Calculated properties

1. BeHg3S2Te2 (space group #38): mBEEF (remark: doubtful: the cell and its end members may not have kept one structure) ΔH_mix relative to BeHg3Te4 (Amm2) and BeHg3S4 (Amm2) 54.07 meV atom⁻¹
2. BeHg3STe3 (space group #6): HSE06 (remark: doubtful: it includes the strain energy of another functional's geometry) ΔH_mix relative to BeHg3Te4 (Amm2) and BeHg3S4 (Amm2) 26.21 meV atom⁻¹